{"formula": "orthorhombic InCuSb2S5", "sg": "Cmc21", "xc": "r2SCAN shifted to the HSE06 gap", "refractive index at long wavelengths": 3.27, "electronic permittivity": 10.7, "refractive index at 589 nm": 4.11, "birefringence at long wavelengths": 0.395, "birefringence at 589 nm": 0.508, "onset of direct absorption at 1 per μm [eV]": 1.85}
{"formula": "NiFeTa4O12", "sg": "Cmmm", "xc": "r2SCAN+U shifted to the HSE06 gap", "refractive index at long wavelengths": 2.24, "electronic permittivity": 5.03, "refractive index at 589 nm": 2.33, "birefringence at long wavelengths": 0.097, "birefringence at 589 nm": 0.113, "onset of direct absorption at 1 per μm [eV]": 2.93}
{"formula": "FeSbO2Br", "sg": "P21", "xc": "r2SCAN+U+rVV10 shifted to the HSE06 gap", "refractive index at long wavelengths": 2.20, "electronic permittivity": 4.85, "refractive index at 589 nm": 2.28, "birefringence at long wavelengths": 0.118, "birefringence at 589 nm": 0.139, "Abbe number": 20}
{"formula": "Cs3Hg2MnCl9", "sg": "R-3m", "xc": "r2SCAN+U+rVV10 shifted to the HSE06 gap", "refractive index at long wavelengths": 1.86, "electronic permittivity": 3.46, "refractive index at 589 nm": 1.93, "birefringence at long wavelengths": 0.008, "birefringence at 589 nm": 0.016, "onset of direct absorption at 1 per μm [eV]": 2.62}
{"formula": "TaSbO4", "sg": "P-1", "xc": "r2SCAN shifted to the HSE06 gap", "refractive index at long wavelengths": 2.23, "electronic permittivity": 4.96, "refractive index at 589 nm": 2.31, "birefringence at long wavelengths": 0.120, "birefringence at 589 nm": 0.137, "Abbe number": 21, "experiment": "TaSbO4 (stibiotantalite, Pna21): refractive index 2.404 (at 589 nm, middle principal value), size of the birefringence 0.08 (single crystal, at 589 nm)"}
{"formula": "monoclinic NiTl2Li3O6", "sg": "C2/m", "xc": "r2SCAN+U shifted to the HSE06 gap", "refractive index at long wavelengths": 2.25, "electronic permittivity": 5.06, "refractive index at 589 nm": 2.42, "birefringence at long wavelengths": 0.236, "birefringence at 589 nm": 0.241, "onset of direct absorption at 1 per μm [eV]": 2.26}
{"formula": "LiMnI3", "sg": "C2/m", "xc": "r2SCAN+U+rVV10 shifted to the HSE06 gap", "refractive index at long wavelengths": 1.95, "electronic permittivity": 3.82, "refractive index at 589 nm": 2.02, "birefringence at long wavelengths": 0.031, "birefringence at 589 nm": 0.034, "Abbe number": 22}
{"formula": "monoclinic C22H18Br2N2O8", "sg": "C2/m", "xc": "r2SCAN+rVV10 shifted to the HSE06 gap", "refractive index at long wavelengths": 1.79, "electronic permittivity": 3.21, "refractive index at 589 nm": 1.84, "birefringence at long wavelengths": 0.439, "birefringence at 589 nm": 0.494, "Abbe number": 21}